Calculated properties

beta-silicon nitride, O_i-O_N, N site with 3 Si ligands, mean bond length 1.74 Å, net spin moment 1 μB when the charge is -2 and 0 μB when it is -3
functional: r²SCAN
remark: one charge is never the lowest (negative U); this method missed its lab check
(-2/-3) thermodynamic transition level above the valence band edge: 4.10 eV
(-2/-3) thermodynamic transition level below the conduction band edge: 0.89 eV

CH2OH adsorbed on Ir(111) precovered with 2.5 Me-amd per nm², 1.61 nm² cell, Me-amd: N,N'-dimethylacetamidinate
functional: r2SCAN+rVV10//rev-vdW-DF2
remark: the same calculation in rev-vdW-DF2 missed its lab check on clean surfaces
formation energy taking CH4(g), H2O(g) and H2(g) as reference states: 0.88 eV

Li atom inserted into amorphous HfSiO4, EF − E_VBM = Eg/2
functional: DD-PBE0 on r2SCAN geometries
remark: not checked against measurements; a learned potential made the glass
minimum-energy charge state q: 1 e

bare anatase TiO2(101) surface, ligand transfer O* + CF4 → O-CF3* + F*, which hands F to a top Ti atom (originally bonded to 5 O), 1.55 nm^2 surface supercell
functional: ωB97M-V//r2SCAN+rVV10
remark: not checked against measurements
reactant adsorption energy before reaction (negative means binding): -0.30 eV
energy of reaction, separated reactants to product: -1.35 eV

ζ-niobium(V) oxide, Pb_Nb center
functional: r²SCAN
shortest Pb–O bond length, q = +1: 2.09 Å
lead displacement from the lattice site in the +1 charge state: 0.11 Å
shortest Pb–O bond length, q = -1: 2.05 Å
lead displacement from the lattice site in the -1 charge state: 0.05 Å
shortest Pb–O bond length, q = -3: 2.28 Å
lead displacement from the lattice site in the -3 charge state: 0.41 Å

aqueous conversion of [Sc(C2O4)(OH)(H2O)4] (pentagonal bipyramidal, singlet, ligand bound by 2 carboxyl O) to [Sc(C2O4)(OH)(H2O)3] (octahedral, singlet, ligand bound by 2 carboxyl O), balanced by liquid water; ligand, in any protonation state: oxalate
functional: LC-ωPBE-D3(BJ)/SMD//B3LYP-D4 with no outer waters
remark: not checked against measurements
change in standard Gibbs free energy at 25 °C: -11.5 kJ/mol

a bilayer of GaSe-type GaInS2 (S-Ga-In-S from the bottom) in AbbA AccA stacking, sites lettered from the bottom, anions in capitals
functional: HSE06-D3(BJ) on r2SCAN+rVV10 geometries
remark: not checked against measurements; sensitive to the layer spacing, which this method didn't relax
stacking energy relative to AbbA BaaB: 100.42 meV per unit cell

hydroxylated α-Al2O3 (0001) facet with bridge-bonded OH at a surface concentration of 15.3/nm², C atom (in C9H24N3Zr; bonded to 3 H and C; one of 3 alike) of the adsorbed product of the step O-H* + Zr(NEtMe)4 → O-Zr(NEtMe)3* + HNEtMe, coverage 0.73 × 10¹⁴ cm⁻²
functional: r2SCAN ΔSCF on r2SCAN+rVV10 geometries
remark: not checked against measurements; the product may have lower forms
C 1s chemical shift with respect to C bonded to 3 H and C in TEMAZ vapor: -1.35 eV
initial-state part of the C 1s shift (relative to C bonded to 3 H and C in gaseous Zr(NEtMe)4): -0.53 eV
final-state (screening) part of the C 1s shift (relative to C bonded to 3 H and C in gaseous Zr(NEtMe)4): -0.82 eV

Ga vacancy decorated with H near the interface of an Al2O3 overlayer on GaN(0001), 0.8 Å into the GaN from its (0001) gallium-face interface with Al2O3 (interface 1)
functional: r²SCAN
remark: one site in one model; a metastable level in HSE06; includes a wider rearrangement of the stack; the same calculation in HSE06 missed its lab check
E(+2/+1) − EV, with EV of GaN: 2.02 eV

gas-phase reaction Ru(C2H5)Cp(CO) + Si(NH2)(OSiH3)3 → RuH(NHSi(OSiH3)3)(C2H5)Cp(CO), second reactant: a molecular model of an amino group on oxide; surface modeled: silicon oxynitride
functional: ωB97X-D3(BJ)
Ru Hirshfeld charge (first reactant): 0.29 e
second reactant's reacting H–N bond length: 1.01 Å
Mayer bond order of the second reactant's reacting hydrogen–nitrogen bond: 0.93

bixbyite indium(III) oxide (space group Ia-3, No. 206), F_i-Hf_In, charge +1, spin 1/2, on the In site with 6 O at a mean 2.19 Å, about C1 symmetry, nucleus: Hf with 1 F at 2.07 Å and 6 O at 2.07 to 2.17 Å, part of the defect, 2.12 Å from the atom with the most spin
functional: DD-PBE0 on HSE06 geometries
remark: a lower, rearranged state exists
spin density integrated over the atom's Voronoi cell: -0.011 electrons

amorphous InGaZnO4 of low density (5.53 g/cm³), O atom (neighbours Ga at 1.82 Å (which has 4 O), Ga at 1.89 Å (5 O), Zn at 2.01 Å (5 O)), defect-free, quenched sample 6, 1 eV broadening, energy scale calibrated to ZnO's measured peak
functional: LAK with a full core hole on r2SCAN geometries
remark: such values missed their lab check; a learned potential made the glass
E_onset (O K-edge, σ = 0.25 Mb): 532.32 eV
O K-edge absorption centroid position in the 528–548 eV window: 538.64 eV
O K-edge absorption peak energy (single peak): 535.2 eV

zincblende zinc sulphide (space group F-43m, No. 216), C_i center, growth conditions chosen to minimise the dopant's formation energy, C chemical potential 0 eV referenced to the element
functional: r2SCAN with HSE06 band edges
remark: a lower state may be missing; not checked against measurements
energy of formation for net charge +2 with the electron chemical potential at the VBM: 3.51 eV
energy of formation for net charge +1 with the electron chemical potential at the VBM: 4.05 eV
energy of formation for net charge 0 with the electron chemical potential at the VBM: 5.43 eV
energy of formation for net charge -1 with the electron chemical potential at the VBM: 8.05 eV
energy of formation for net charge -2 with the electron chemical potential at the VBM: 11.11 eV
energy of defect formation with the Fermi level at the gap centre: 5.43 eV

single Au adatom at a close-packed step of Nb(110)
functional: PBEsol
remark: the same calculation in r2SCAN+rVV10 missed its lab check on barriers
hop barrier on the terrace at the top of the step: 0.382 eV
barrier to adatom hopping along the ascending step edge, on the lower terrace side: 0.401 eV
Ea for step descent by hopping (initial state at the upper step edge): 0.490 eV
Ehrlich–Schwoebel barrier for hopping (step-descent saddle energy minus terrace saddle energy): 0.240 eV
energy barrier for an adatom at the upper step edge to descend by exchange with a step-edge atom: 0.813 eV
Ehrlich–Schwoebel barrier for exchange (step-descent saddle energy minus terrace saddle energy): 0.563 eV

reaction AlH(CH3)2* → Al(CH3)2* + H* on Al-terminated θ-CuAl2(001) precovered with 2.2 hfac per nm², 1.83 nm² cell, hfac: hexafluoroacetylacetonate
functional: RPBE//rev-vdW-DF2
remark: the layer rearranges into a lower form than its reference; the layer has a lower arrangement that the search missed; counts from the reactant's rearranged layer; the search may have missed a lower arrangement of the layer
activation barrier relative to the adsorbed reactant: 0.61 eV
reverse reaction barrier with respect to separately adsorbed products: 0.24 eV

Ge at an W site in a-Ta40W35Si25, unweighted average over sites
functional: PBEsol on r2SCAN geometries
remark: not checked against measurements; a learned potential made the glass; only 1 site gave a value; sites were chosen for an easy hop of the host's atom
energy gained on bringing a W vacancy from far away to a neighbouring site: 0.31 eV
Em into a neighbouring V_W: 1.31 eV
excess activation energy of vacancy-mediated hopping over W's own (hop barrier difference less vacancy binding): -1.74 eV

organosilicate glass (SiCOH) with one methyl group to three Si (modelled as Si30C10O55H30), reaction Si-CH3 + CH3OH → Si-OCH3 + CH4 of one molecule with one Si-CH3 bond, at one 1.84 Å bond picked as typical, with the attacked Si bonded to 3 O and 1 C, and the leaving C to 3 H and 1 Si at angles of 109°, 111° and 112° to the bond
functional: PBE0-D3(BJ) on r2SCAN+rVV10 geometries
remark: not checked against measurements; the glass is a bond-switching model
energy of the pre-reaction complex relative to the gas-phase molecule and the bare glass: -0.36 eV

amorphous-phase ZrF4, reaction Zr(C2H5)2* + 2 F* → Zr vacancy + ZrF2(C2H5)2(g) at a top Zr atom (originally bonded to 6 F), 1.39 nm^2 surface supercell
functional: r2SCAN+rVV10
remark: not checked against measurements; one site of one small amorphous model
E_des of the etch product: 2.99 eV

gallium nitride, O_N-Fe_Ga, charge +1, spin 5/2, about Cs symmetry, nucleus: N with 1 Fe at 1.94 Å and 3 Ga at 1.95 to 1.96 Å, 1.94 Å from the atom with the most spin, mean of 2 alike
functional: PBEsol on HSE06 geometries
isotropic ¹⁴N hfcc: 3.86 MHz
¹⁴N anisotropic hyperfine constant b (A∥ = a + 2b): 0.98 MHz
¹⁴N quadrupole coupling constant e²qQ/h: -0.67 MHz
spin density integrated over the atom's Voronoi cell: 0.224 electrons

coherent epitaxial film of Al0.25Ga0.75N on the (0001) surface of GaN, Ga atom (bonded to 3 N at 1.94 Å; 2.0 Å from the defect's centre; 1.0 Å into the Al0.25Ga0.75N from the interface at the N face (000-1) of GaN) at an N vacancy (charge +1; 1.6 Å into the Al0.25Ga0.75N from the interface at the N face (000-1) of GaN) in a stack
functional: r2SCAN ΔSCF on HSE06 geometries
remark: atoms' shifts narrowly missed their lab check; one small model of the interface; the alloy is an ordered stand-in
Ga 2p core-level shift (CLS) referenced to the same atom in the defect-free cell: 0.49 eV

Ge(100)(2×1) with two H atoms per dimer (one on each Ge), etch step (*Ge)2(*GeH)Ge(NH2) + H2O(g) → (*Ge)2Ge(NH2)(OH) + *GeH2 (H2O breaking the Ge-Ge dimer bond), supercell cross-section 1.28 nm²
functional: rev-vdW-DF2//r2SCAN+rVV10
remark: not checked against measurements
E_ads of the reactant (negative if bound): -0.41 eV
relative energy of the product (separated reactants = 0): -0.04 eV

the aqueous cleavage of the Si-O bond of Si(OSiH3)3-OH (a cluster model of SiO2) by water (helped by NH3), 3 further explicit waters, etchant at 1 mol/L, associative path
functional: PBE0-D3(BJ)/SMD//B3LYP-D4
remark: this method missed its lab check; a structure keeps a stray imaginary mode
Gibbs free energy of the third intermediate (adduct) relative to the separated reactants at 25 °C: 51.8 kJ/mol

surface reaction Hf(NH)Br4(ads) → Hf(HBr)NBr3(ads) on HfN(100) with Hf/N termination
functional: harmonic transition-state theory on r2SCAN+rVV10//rev-vdW-DF2
remark: the same calculation in rev-vdW-DF2 missed its lab check on barriers; no saddle was found on the path
log10 k_fwd (s⁻¹) at 200 °C: -10.8
log10 k_fwd (s⁻¹) at 300 °C: -6.4
log10 k_fwd (s⁻¹) at 400 °C: -3.3

ZrSSe (S-Zr-Se from the top) on ZrSe2 in the AbC AbC stacking, stacking order: bottom → top, anions: uppercase, in-plane lattices: strained to match
functional: LDA
remark: not checked against measurements; rough, as the gap is nearly or fully closed
VB edge position relative to E_vac on the upper side: -5.550 eV
vacuum-aligned CBM (top-side vacuum reference): -5.429 eV

perovskite SrZrO3 with 1 Al and 1 Nb both substituting for Zr per 8 formula units, minimum-energy arrangement found, unstressed, SG P-1, axes of the pseudocubic cell labeled a ≤ b ≤ c, single domain, T = 0 K, fixed strain
functional: PBEsol
remark: not checked against measurements
effective k value along b over ±1 MV/cm: 57.0
b-axis polarization induced by an electric field of 1 MV/cm: 4.96 μC/cm²
energy stored per unit volume in a 1 MV/cm field parallel to b: 2.47 J/cm³

a-Ga-Zn-O (cation ratio Ga:Zn = 2:1), Ga atom (neighbours O at 1.95, 1.95, 1.96 and 1.99 Å; H at 1.69 Å; nearest metal Ga at 2.67 Å; 1.69 Å from the defect) at an O vacancy with one H 2.0 Å away (charge -1; as H on metal; the missing O was bonded to 2 Ga and 2 Zn; the metals nearest to the vacant site are Ga at 1.5 Å, Zn at 1.6 Å, Ga at 2.0 Å, Zn at 2.7 Å and Zn at 2.8 Å)
functional: r²SCAN
remark: such values missed their lab check; a learned potential made the glass; metals trap two of the electrons
⁷¹Ga C_Q: 17.7 MHz
η (EFG): 0.44

amorphous In-Ga-Zn-O (In:Ga:Zn = 2:1:1), O atom (bonded to 3 In and 1 Zn; 3.10 Å from the defect) at an O vacancy with one H 2.2 Å away (charge -1; as H on metal; the missing O was bonded to 1 In and 2 Ga; the metals nearest to the vacant site are Ga at 1.0 Å, Ga at 1.8 Å, In at 2.7 Å, In at 3.0 Å and Zn at 3.4 Å)
functional: r²SCAN
remark: not checked against measurements; a learned potential made the glass; metals trap two of the electrons, and in HSE06 such forms are almost never as stable as charge +1; without the cell's charged background, about 0.2 eV higher per unit of positive charge; with the core hole its sign may differ
O 1s binding energy shift in the initial-state approximation, relative to the O mean in the pristine film: -0.30 eV
O 1s binding energy shift in the initial-state approximation, relative to the same atom without the defect: 0.03 eV

bare Mo(110) surface, surface Mo atom (bonded to 10 Mo, and to S of the adsorbate; level with the adsorbate-free surface's top heavy atom) beside intact adsorbed SO2, coverage 0.89 × 10¹⁴ cm⁻²
functional: r2SCAN ΔSCF on r2SCAN+rVV10 geometries
remark: at best metastable, as a reacted form is lower
Mo 3d5/2 binding energy (referenced to the Fermi level, calibrated to one measured line): 227.48 eV
molybdenum 3d5/2 core-electron binding energy shift (ΔCEBE) from the same level in the substrate: -0.42 eV
Mo 3d5/2 CLS in the initial-state approximation, relative to the substrate peak: -0.33 eV
final-state term of ΔEB(Mo 3d5/2) relative to the substrate peak: -0.09 eV

H/Si0.5Ge0.5(100)-(2×1) with two H per dimer, one on each atom, Si atom (in SiH3; bonded to 3 H, and to Si of the surface) of the adsorbed product of the step Si-H* + SiH3(NiPr2) → Si-SiH3* + HNiPr2, coverage 0.82 × 10¹⁴ cm⁻²
functional: r2SCAN ΔSCF on r2SCAN+rVV10 geometries
remark: its lab check passed, but had no case like this; one random arrangement of the alloy; the product may have lower forms
Si 2p3/2 core-level binding energy (CLBE, from the surface's pre-adsorption vacuum level, aligned to one measured peak): 104.76 eV
silicon 2p3/2 core-electron binding energy shift (ΔCEBE) from the same level in the substrate: 0.81 eV
Si 2p3/2 CLS in the initial-state approximation, relative to the substrate peak: -0.42 eV
final-state term of ΔEB(Si 2p3/2) relative to the substrate peak: 1.23 eV

hydrogenated amorphous silicon carbide (a-SiC:H, 42 at.% H, Si40C44H60 cell), reaction Si-C + CH3OH → Si-OCH3 + H-C of one molecule with one Si-C bond, mean from a sample of 3 typical bonds
functional: PBE0-D3(BJ) on r2SCAN+rVV10 geometries
remark: barely checked against measurements; the glass is a bond-switching model; probably about 0.2 eV too low, to judge by coupled cluster on molecules; at some sites a higher saddle may lie on the way
TS energy (relative to the isolated molecule and bare glass): 3.01 eV
ETS − E(lowest state of the molecule beside the bond): 2.87 eV

surface step NH2* + O* ⟶ NH* + OH* on Mo5Si3(110) terminated by Si
functional: harmonic transition-state theory on RPBE//rev-vdW-DF2
log10 of the forward rate constant in s⁻¹ at 200 °C, per site at unit coverages: -5.2
log10 of the forward rate constant in s⁻¹ at 300 °C, per site at unit coverages: -2.0
log10 of the forward rate constant in s⁻¹ at 400 °C, per site at unit coverages: 0.2
log10(k_rev/s⁻¹) at 300 °C, per site at unit coverages: 2.2

zinc-blende InP (space group F-43m), P on In's site next to P on In's site, charge +2, Cs symmetry, local vibrational mode: the 9th highest of 12 found about its light atoms, in a phonon gap
functional: r²SCAN
remark: the defect has a further local mode, which wasn't calculated; further local modes may be missing; may depend on the cell's size and k-points
kinetic-energy share of the mode on the defect's P lying farther from its nearest P neighbour: 0.21
fractional contribution to the mode kinetic energy from one P neighbor 2.23 Å from the defect's P: 0.15
fraction of the mode's kinetic energy on one P atom 2.25 Å from the defect P (larger fraction of 2 such atoms): 0.12
mode localisation by kinetic energy fraction on the more weakly participating of 2 P neighbours 2.25 Å from the defect's P: 0.10
squared mass-weighted eigenvector weight on the defect's P having the shorter P-P nearest-neighbor distance: 0.07
squared amplitude of the normalized mass-weighted eigenvector on an In atom close to the defect: 0.06